First-principles data

In<sub>4</sub>Ga<sub>3</sub>P<sub>3</sub>As<sub>4</sub> (space group R3m) (-1.5% uniaxial strain along [0001]) was studied in DFT-PBEsol (remark: without LO-TO splitting), where its highest zone-center phonon equals 360 cm-1. Within GFN1-xTB (tight binding), Sn<sub>7</sub>Si (space group I-42m) (remark: doubtful; without LO-TO splitting) is found to have a highest zone-center phonon of 435 cm-1. Cs2SrCd2S4 (space group C2/m) (on the lattice of Cs2SrZn2S4) was studied in DFT-r2SCAN (remark: without LO-TO splitting), where its highest zone-center phonon equals 314 cm-1. BaHOBr (space group P63mc) (on the lattice of SrHOBr) was studied in DFT-PBEsol (remark: without LO-TO splitting), where its highest zone-center phonon equals 3613 cm-1.